{"compound": "amorphous InGaZnO4 (cooled at 3 K/ps)", "system": "Zn atom (bonded to 4 O at 1.93 to 2.13 Å) (the lower in coupling of 2 such), defect-free, quenched sample 2", "method": "LAK on r2SCAN geometries", "remark": "such values missed their lab check; a learned potential made the glass", "C_Q (e²qQ/h) of ⁶⁷Zn [MHz]": 22.4}